Calculated properties

(001)-oriented polar orthorhombic ZrO2 (space group Pca2_1) between short-circuited titanium-terminated TiN(111) electrodes, 8 cation planes thick, rock-salt TiN strained to fit the film, abrupt single-domain model, polarization counted from cubic fluorite, with 1/2 F added for each outermost cation at its top interface, polarized toward the top interface; LDA on r2SCAN+rVV10 geometries (remark: not checked against measurements; includes any change in the interface's reconstruction); energy change from the stoichiometric interface (relative to F2 at 0 K, uncorrected): -4.87 eV per F added
wurtzite Al0.67Sc0.33N(0001) thin-film capacitor with its top and bottom Pt(111) electrodes shorted together, 8 cation planes thick, ordered alloy with zigzag chains of the rarer cation, fcc Pt strained to fit the film, single domain, with 1/3 F added for each outermost cation at its top interface, polarized away from the top interface; RPBE on r2SCAN+rVV10 geometries (remark: not checked against measurements; an interface reacted; includes any change in the interface's reconstruction); energy change from the stoichiometric interface (relative to F2 at 0 K, uncorrected): -2.00 eV per F added
ferroelectric orthorhombic (Pca2_1) Hf0.5Zr0.5O2(111) sandwiched between short-circuited Ir(111) electrodes, 6 cation planes thick, ordered alloy, fcc Ir strained to fit the film, abrupt single-domain model, polarization counted from cubic fluorite, with 1/2 F added for each outermost cation at its top interface, polarized away from the top interface; LDA on r2SCAN+rVV10 geometries (remark: not checked against measurements; includes any change in the interface's reconstruction); energy change from the stoichiometric interface (relative to F2 at 0 K, uncorrected): -2.68 eV per F added